| formula | symmetry | case | method | result |
|---|---|---|---|---|
| Zn4As5P3 | No. 1 | - | DFT (LDA) | electron effective mass m* 0.52 m₀ |
| Pt2Fe2NiSi2 | No. 8 | - | DFT-r2SCAN | density 11.36 g cm⁻³; average nearest-neighbor distance 2.403 Å; lattice constant a 8.210 Å; cell parameter along the b axis 3.785 Å; c 6.013 Å; angle between the a and c axes of the conventional cell 105.2 deg |
| ScAsTe | No. 129 | (100) slab, t_film = 7.8 Å | DFT-HSE06 | density of states N(E) averaged over approximately E_F ± 0.2 eV 0.054 states/eV per atom |
| Ti3RhCo8 | No. 10 | - | PBEsol+SOC | density of states N(E) averaged over approximately E_F ± 0.4 eV 1.228 states/eV per atom; max. atomic spin moment m_s 1.193 μB; maximum absolute local orbital moment 0.067 μB |